Compound; Symmetry; Method; Result
AgCrHfS4; P2/m; DFT-r2SCAN; energy separation to the next valence band of the same spin 0.01 eV
GdBiOSe2; P4/nmm, No. 129; r2SCAN+rVV10; energy separation to the next valence band of the same spin 0.00 eV
A-site-ordered perovskite BiCu3Cr4O12; -; r2SCAN+U; energy separation to the next valence band of the same spin 0.00 eV
Gd4Po3S4; C2/m, No. 12; r2SCAN+rVV10; energy separation to the next valence band of the same spin 0.32 eV
Mg30MnFeO32; Pmmm, No. 47; r2SCAN+U; "energy separation to the next valence band of the same spin 0.11 eV; energy separation between the spin-up and spin-down valence-band maxima 0.93 eV"
AgFeV2O7; P-1, No. 2; r2SCAN+U; energy separation to the next valence band of the same spin 0.01 eV
Cu5O4(AsO4)2; P-1, No. 2; DFT-r2SCAN; energy separation to the next valence band of the same spin 0.04 eV
CaMnSe2; R-3m; DFT-r2SCAN; energy separation to the next valence band of the same spin 0.00 eV
LiTl2RuCl6; P-3m1, No. 164; r2SCAN+rVV10; energy separation to the next valence band of the same spin 0.00 eV
SnNbI6; C2/m, No. 12; r2SCAN+rVV10; energy separation to the next valence band of the same spin 0.00 eV
Li4MnTiW2O12; P1, No. 1; r2SCAN+U; energy separation to the next valence band of the same spin 0.01 eV
CsCaPdF6; Imma, No. 74; DFT-r2SCAN; energy separation to the next valence band of the same spin 0.84 eV
Na3PuO4; Cmmm; DFT-r2SCAN; energy separation to the next valence band of the same spin 0.00 eV
KCoUSe3; Cmcm; r2SCAN+rVV10; energy separation to the next valence band of the same spin 0.00 eV
BaSr3Co4O12; P1, No. 1; r2SCAN+U; energy separation to the next valence band of the same spin 0.01 eV
Y2FeAlO6; P21/c, No. 14; r2SCAN+U; energy separation to the next valence band of the same spin 0.00 eV